DFT results

BaO (P6_3/mmc) was studied in derived from a symmetry test for piezoelectricity, where its sensing figure of a clamped film equals 0.0 GV/m.
Within derived from Berry phases under strain for piezoelectricity (r2SCAN+U, with HSE06's ε∞), AlCrH2O4 (Pm) is found to have a sensing figure of a clamped film of 8.1 GV/m.
CaTe (P6_3/mmc) was studied in derived from a symmetry test for piezoelectricity, where its sensing figure of a clamped film equals 0.0 GV/m.